First-principles data

| Compound | Space group | Case | Theory | Shortest Ge–Al distance around Ge (×4) [Å] | Stretching force constant between germanium and each of its 4 nearest aluminum atoms [eV/Å²] |
|---|---|---|---|---|---|
| zinc-blende AlAs | F-43m | Ge on As's site, charge -1 | HSE06 hybrid DFT | 2.42 | 7.5 |